Calculated properties

r²SCAN+rVV10 run on N-substituted o-Hf0.5Zr0.5O2 (Pca2₁, polar) with N on 6.25% of anion sites and compensating vacancies on 3.12% of O sites, no applied stress, one SQS realization with cell contents Hf16Zr16O58N4 finished: effective coordination number of O = 3.4, d_mean(O), bond length = 2.137 Å
r²SCAN+rVV10 run on (La, Nb) co-doped monoclinic HfO2 (P21/c) with 6.25% La and 6.25% Nb on the cation sites, in-plane cell vectors of the polar phase's (001) plane scaled by -2% biaxial strain, own orientation of lowest energy, one special quasi-random Hf28La2Nb2O64 cell finished: effective coordination number of O = 3.3, d_mean(O), bond length = 2.109 Å
r²SCAN+rVV10 run on cubic (zinc blende) GaN with 4.17% cation substitution by Be and 4.17% anion substitution by O, no applied stress, one SQS realization with cell contents Ga46Be2N46O2 finished: effective coordination number of O = 3.8, d_mean(O), bond length = 1.993 Å
r²SCAN+rVV10 run on O-doped wurtzite Al0.75Sc0.25N with O on 6.25% of anion sites and charge-compensating vacancies on 2.08% of cation sites, (0001) thin film under -2% biaxial strain, one quasirandom Al35Sc12N45O3 supercell finished: effective coordination number of O = 2.8, d_mean(O), bond length = 1.865 Å
r²SCAN+rVV10 run on antipolar Pbca phase of Hf0.5Zr0.5O2 with La substituted on 6.25% of the cation sites and 1.56% of the O sites vacant for charge compensation, in-plane cell vectors of the polar phase's (111) plane scaled by -3% biaxial strain, own orientation of lowest energy, one special quasi-random Hf15Zr15La2O63 cell finished: effective coordination number of O = 3.3, d_mean(O), bond length = 2.122 Å
r²SCAN+rVV10 run on antipolar o-ZrO2 (Pbca) with 12.5% of cation sites occupied by Al and 12.5% by Nb, no applied stress, one SQS realization with cell contents Zr24Al4Nb4O64 finished: effective coordination number of O = 3.2, d_mean(O), bond length = 2.097 Å
r²SCAN+rVV10 run on vacancy-compensated antipolar Pbca-ZrO2 (6.25 cation% La, 6.25 cation% Y, 3.12% of O sites vacant), no applied stress, one SQS realization with cell contents Zr28La2Y2O62 finished: effective coordination number of O = 3.3, d_mean(O), bond length = 2.155 Å
r²SCAN+rVV10 run on Yb-doped tetragonal (P42/nmc) Hf0.5Zr0.5O2 with Yb on 18.8% of cation sites and compensating vacancies on 4.69% of O sites, no applied stress, one SQS realization with cell contents Hf13Zr13Yb6O61 (remark: nearer to cubic than to tetragonal) finished: effective coordination number of O = 3.6, d_mean(O), bond length = 2.170 Å
r²SCAN+rVV10 run on polar Pca2₁ phase of Hf0.25Zr0.75O2 with 3.12 cat.% Sr and compensating vacancies on 1.56% of O sites, no applied stress, one SQS realization with cell contents Zr24Hf7SrO63 finished: effective coordination number of O = 3.4, d_mean(O), bond length = 2.141 Å
r²SCAN+rVV10 run on polar orthorhombic Hf0.5Zr0.5O2 (space group 29) with a cation-site Ce fraction of 6.25%, (111) thin film under -1% biaxial strain, one quasirandom Hf15Zr15Ce2O64 supercell finished: effective coordination number of O = 3.4, d_mean(O), bond length = 2.139 Å
r²SCAN+rVV10 run on tetragonal (P42/nmc) Hf0.5Zr0.5O2 with Si on 9.38% of the cation sites, stress-free, one quasi-random Zr15Hf14Si3O64 cell (remark: the tetragonal cell is distorted, and is tetragonal only on average) finished: effective coordination number of O = 2.8, d_mean(O), bond length = 2.040 Å
r²SCAN+rVV10 run on (Si, Ce) co-doped monoclinic ZrO2 (P21/c) with 6.25% Si and 6.25% Ce on the cation sites, no applied stress, one SQS realization with cell contents Zr28Si2Ce2O64 (remark: the monoclinic phase is strongly distorted) finished: effective coordination number of O = 3.0, d_mean(O), bond length = 2.084 Å
r²SCAN+rVV10 run on tetragonal (P42/nmc) Hf0.5Zr0.5O2 with Ca on 6.25% of the cation sites and compensating vacancies on 3.12% of the O sites, clamped to the polar phase's (111) plane at 0% biaxial strain, in its own lowest orientation, one quasi-random Hf15Zr15Ca2O62 cell (remark: the tetragonal cell is distorted, and is tetragonal only on average) finished: effective coordination number of O = 3.4, d_mean(O), bond length = 2.150 Å
r²SCAN+rVV10 run on antipolar Pbca phase of Hf0.5Zr0.5O2 with 6.25% Si substitution on the cation sublattice, in-plane cell vectors of the polar phase's (111) plane scaled by -1% biaxial strain, own orientation of lowest energy, one special quasi-random Hf15Zr15Si2O64 cell finished: effective coordination number of O = 3.2, d_mean(O), bond length = 2.090 Å
r²SCAN+rVV10 run on Pbcn-Hf0.5Zr0.5O2 containing 12.5 at.% Al (cation basis) and 6.25 at.% F (anion basis), no applied stress, one SQS realization with cell contents Hf14Zr14Al4O60F4 finished: effective coordination number of O = 3.0, d_mean(O), bond length = 2.079 Å, effective coordination number of F = 1.9, d_mean(F), bond length = 2.014 Å
r²SCAN+rVV10 run on antipolar o-HfO2 (Pbca) with 12.5% of cation sites occupied by Lu and 12.5% by Ta, no applied stress, one SQS realization with cell contents Hf24Lu4Ta4O64 finished: effective coordination number of O = 3.4, d_mean(O), bond length = 2.126 Å